Simulation summary

SrPt3Cu2 (space group P6/mmm, #191), (0001) facet, sites: 1 by RPA, on RPBE's structures → adsorption energy ΔE_ads of H at the random-phase approximation (RPA) level -0.73 eV
CoCr2Se4 (space group C2/m, #12) by DFT-r2SCAN → mean atomic volume 19.0 A^3/atom
CsSnSe3 (space group P-1, #2) by DFT-HSE06 → calculated minimum direct band gap 2.14 eV, calculated fundamental gap including spin–orbit effects 1.89 eV
Mg3MoO6 (space group R-3, #148) by G0W0 with spin-orbit coupling → calculated energy band gap 4.41 eV
chalcopyrite MgSnP2, (110) facet by the study of adsorption in HSE06+D4 (starting from r2SCAN+rVV10's structures) → adsorption energy of hydrogen from HSE06 with the D4 dispersion correction -0.47 eV
La3Ga4Ge4 (space group P2/m, #10), neutral v_{Ga} center, under gallium-rich conditions by r2SCAN+rVV10 → E_form 1.09 eV
ZnWF6 (space group R-3, #148), (01-12) facet by RPBE (remark: relaxed again into space group P-1, with a volume 22% larger than its try's) → S adsorption energy (RPBE) -0.35 eV
Ti8CN4 (space group P-4m2, #115) by DFT-r2SCAN → mean atomic volume 11.7 A^3/atom
Pr15BiI16O80 (space group C2, #5) by DFT-r2SCAN → mass density 5.60 g/cm3, energy relative to the most stable decomposition products 62 meV per atom
ZrGe16Si15S48 (space group P1, #1) by r2SCAN+D4 → shear modulus 12 GPa, Young's modulus 29 GPa
V5Si4 (space group Pnma, #62), (111) facet by DFT-r2SCAN → vacuum work function 4.33 eV
ThOSe (space group P4/nmm, #129) by DFT-r2SCAN → bulk modulus B 125 GPa